Computed values

La4NiTe3 (Cmmm) by r2SCAN+rVV10 => nearest-neighbour La–Ni distance 2.90 Å, nearest-neighbour La–Te distance 3.16 Å